First-principles data

We ran r²SCAN + harmonic transition-state theory on host O atom near the interface of a-Al2O3 on a-InGaZnO4 (1.5 Å into the amorphous InGaZnO4 from interface 1, total charge +1, reaction: O-H → H on another O, sought towards the channel's middle) (remark: one path at one site in one model; only H's modes are counted; no tunnelling; not checked against measurements) and found that its kH/kD for the forward reaction at 125 °C is 3.7, its kH/kD for the forward reaction at 400 °C is 2.4, its H/D KIE for the reverse step at 125 °C is 3.7 and its H/D KIE for the reverse step at 400 °C is 2.4.
When an F atom (bonded to Al of the surface) of intact adsorbed NF3 on amorphous Al2O3 bearing 7.2 fluorine atoms per square nanometer (coverage 0.90 per nm²) is calculated with PBEsol ΔSCF on r²SCAN+rVV10 geometries (remark: not checked against measurements; one small patch, and a learned potential made the glass; the surface is metastable, as it has a lower form; partly dissociated, with a bond stretched by over 18%; at best metastable, as a reacted form is lower; less sure, as electrons probably drifted into a level that the hole pulls down), the ΔBE(F 1s) vs. F bonded to N in NF3(g) is -2.14 eV.
When the gas-phase dissociative electron attachment e⁻ + CFClBrI → CClBrI⁻ + F is calculated with ωB97M-V//ωB97X-D3(BJ) (remark: not checked against measurements), the thermochemical threshold Eth(0 K) is 2.20 eV.
When the gas-phase ligand exchange Rh(C2H4)2Cp + AlH3 → RhH(C2H4)2 + AlH2Cp is calculated with transition-state theory with Eckart tunneling on ωB97M-V//ωB97X-D3(BJ) (remark: not checked against measurements), the base-10 logarithm of the high-pressure-limit probability of reaction per collision at 100 °C is -9.6, the base-10 logarithm of the high-pressure-limit probability of reaction per collision at 200 °C is -7.7, the base-10 logarithm of the high-pressure-limit probability of reaction per collision at 300 °C is -7.1 and the base-10 logarithm of the high-pressure-limit probability of reaction per collision at 400 °C is -6.7.
We ran transition-state theory on ωB97M-V//r²SCAN+rVV10 on AsH3 adsorbed on dimerized Si(100)-(2×1) surface saturated with one H atom per dimer atom (1.18 nm² cell) (remark: not checked against measurements) and found that its decadic logarithm of the molecular desorption rate constant in s⁻¹ at 150 °C is 12.5 and its decadic logarithm of the molecular desorption rate constant in s⁻¹ at 250 °C is 12.9.
We ran DFT-r2SCAN on N_i in m-ZrO2 (in its lowest form at each charge) (remark: the supercell may bias an open shell's anisotropy; not checked against measurements) and found that its strain derivative of the defect formation energy, dE_f/dε, for biaxial tension in the (001) plane, q = +2, EF at the VBM is -90 meV/% and its linear coefficient of E_f(ε) for uniaxial stress in the [100] direction, ε > 0 in tension, charge state +2, εF at the VBM is 16 meV/%.
When an O atom (bonded to 1 Ga and 2 Zn at 1.83 to 1.95 Å) (the lower in coupling of 2 such) in amorphous phase of InGaZnO4 (3 K/ps quench) (defect-free, quenched sample 2) is calculated with DFT-r2SCAN (remark: such values missed their lab check; a learned potential made the glass), the ¹⁷O quadrupolar coupling constant C_Q is 4.76 MHz and the electric field gradient asymmetry parameter is 0.17.
When m-phase Hf0.25Zr0.75O2 (P21/c), uncompensated V_O site fraction 3.12% (stress-free, one quasi-random Zr24Hf8O62 cell) is calculated with HSE06 on r²SCAN+rVV10 geometries (remark: not checked against measurements), the highest occupied level relative to that of the polar Pca2_1 phase, aligned at the anions is 0.54 eV and the conduction-band offset relative to the polar Pca21 phase (anion-aligned) is -0.08 eV.
We ran r²SCAN ΔSCF on r²SCAN+rVV10 geometries on a C atom (in C2H6GaO; bonded to 2 H, C and Ga) of the adsorbed product of the step O-GaEt2* + H2O → O-GaEt(OH)* + C2H6 (earlier: GaEt3 binds at O-H and loses Et as C2H6) on hydroxylated wz-ZnO(0001) (5.6 μ-OH nm⁻²) (coverage 0.92 per nm²) (remark: its lab check passed, but had no case like this; the slab has an unscreened polarization field; the slab's own field lowers the top's lines by roughly 0.2 eV against the substrate's; the product may have lower forms) and found that its C 1s binding energy (referenced to the vacuum level of the adsorbate-free surface, calibrated to one measured line) is 287.56 eV.
When Pt migration by the vacancy mechanism in RuAl (space group Pm-3m) (on Ru's site, paired with a vacancy of Ru, rich limits set by the pure elements or spontaneous vacancies, ignoring other compounds) is calculated with optB86b-vdW on r²SCAN geometries (remark: the same calculation in r2SCAN missed its lab check; diffusion in real samples may be far faster), the Ru-rich activation energy for diffusion via equilibrium vacancies is 3.88 eV and the Al-rich activation energy for diffusion via equilibrium vacancies is 2.62 eV.
We ran PBE0-D3(BJ)//ωB97X-D3(BJ) on the gas-phase ligand-exchange reaction TaBr5 + SiH2Cl2 → TaBr4Cl + SiH2BrCl (remark: not checked against measurements) and found that its enthalpy barrier at 298 K with respect to the free reactants on the singlet potential energy surface is 57.3 kJ/mol.
We ran HSE06 on r²SCAN+rVV10 geometries on an antiparallel bilayer of MoS2 in AbA BaB stacking (sites lettered from the bottom, anions in capitals) (remark: not checked against measurements) and found that its calculated Eg is 1.8 eV.